Crystal, Symmetry, System, Theory, Result
ZnY2BaS5, I4/mcm, -, DFT (r2SCAN), mean Bader charge (Ba) 1.53 e; mean Bader charge (Y) 2.03 e; mean Bader charge (Zn) 0.94 e; mean Bader charge (S) -1.31 e
Ba4SbSe2, I41/amd, -, r2SCAN+rVV10, plasma frequency 1.00 eV; rms Fermi velocity 2.14 ×10⁵ m/s; resistivity times mean free path 120 ×10⁻¹⁶ Ω m²; lowest plasma frequency 0.97 eV; highest plasma frequency 1.08 eV; resistivity times mean free path along best axis 109 ×10⁻¹⁶ Ω m²
Pt6Rh2Ru, C2/m, -, DFT (r2SCAN), states at Fermi level with spin-orbit coupling 1.48 per eV per atom; cohesive energy with spin-orbit coupling 5.27 eV/atom
GaIn2Ti9, P4/mmm, -, DFT (r2SCAN), magnetisation 0.72 T; spin polarisation at Fermi level 19 %
ScPuSe2, R-3m, -, DFT (r2SCAN), resistivity times mean free path along worst axis 31.8 ×10⁻¹⁶ Ω m²; spin polarisation of current -65 %
SnPuCuS3, P2_1/m, -, DFT (r2SCAN), "sizes of spin moments (with spin-orbit coupling, Pu) 4.56 μB; net spin moment (with spin-orbit coupling) 4.85 μB per formula unit"
Pd4LaGe, Cmmm, -, DFT (r2SCAN), formation energy -0.8 eV/atom
Sr6Bi3Sb, P21/c, -, r2SCAN+rVV10, hole mass (at 12° from c) 0.68 m_e; hole mass (along b) 1.9 m_e; hole mass (at 12° from the normal to the bc plane) 2.7 m_e
C12H28O4P2PtS4, P-1, -, r2SCAN+rVV10, elastic constant (C45) 0.0 GPa; elastic constant (C46) 0.9 GPa; elastic constant (C56) -0.3 GPa
Zn2ZrY3, P4/mmm, -, DFT (r2SCAN), volume 24 Å³/atom
TaPa2Na3N6, C2/m, -, DFT (r2SCAN), electron density of states mass 1.9 m_e; effective density of conduction states at 300 K 6.4e+19 per cm³; distance to the next conduction band 0.40 eV; hole mass 1.6 m_e; hole density of states mass 5.5 m_e; effective density of valence states at 300 K 3.2e+20 per cm³
C18H12Cl2N2O, P-1, -, r2SCAN + spin-orbit coupling, valence spin splitting 0.00 meV; valence spin splitting coefficient α 0.00 eV Å; conduction spin splitting 0.00 meV; conduction spin splitting coefficient α 0.00 eV Å
Tl3CdNp2O9, P-3m1, -, DFT (r2SCAN), formation energy -2.0 eV/atom
Ca8Ir2Zn, Cm, 193Ir Mössbauer spectrum, DFT (r2SCAN), isomer shift against Ir metal (Ir) 2.29 mm/s
La2TeO5, P21/c, -, DFT (r2SCAN), distance to the next valence band 0.00 eV
Al2Ba3Se6, C2/c, -, r2SCAN+rVV10, mean electron effective mass 1.20 m_e